Computed values

Q: What does PET-OMat-S (machine-learned potential) give for cubic ordered Al$_{0.75}$In$_{0.25}$N (space group Pm$\bar{3}$m) (-3% uniaxial strain along [110], other dimensions held)?
A: The energy relative to the unstrained structure is 13.85 meV per atom and the uniaxial stress (tension positive) is -15.57 GPa.